Within r2SCAN on HSE06 geometries, Cu on Si's site in diamond cubic Si (Fd-3m) (charge 0, spin 1/2, about Cs symmetry, nucleus: Cu with 4 Si at 2.28 to 2.37 Å, part of the defect, 2.37 Å from the atom with the most spin) (remark: not the lowest state that a search found; not HSE06's ground state; may be spin-contaminated; sensitive to the k-mesh) is found to have a net spin within the atom's Voronoi cell of 0.171 electrons.